Within r2SCAN meta-GGA, Sm₃Sb₅O₁₂ (I4̄3m, cubic) (remark: 4f levels left out) is found to have a calculated least direct gap of 3.62 eV, a calculated band gap with spin-orbit coupling of 3.61 eV and a calculated least direct gap with spin-orbit coupling of 3.61 eV.

Y7Al (Fm-3m) was studied in r2SCAN meta-GGA, where its unscreened plasma energy of free electrons equals 2.22 eV, its lowest plasmon equals 11.78 eV, its plasmonic quality −ε1/ε2 at 633 nm equals 0.70, its sunlight absorbed by an opaque piece equals 38 %, its daylight through a 10 nm film equals 35 % and its mean interband ε2 from 800 to 2500 nm equals 46.